amorphous InGaZnO4 (cooled at 270 K/ps), O atom (bonded to 1 In, 1 Ga and 1 Zn at 1.88 to 2.13 Å), defect-free, quenched sample 8
functional: r2SCAN with semicore states
remark: such values missed their lab check; a learned potential made the glass
¹⁷O QCC (C_Q): 4.47 MHz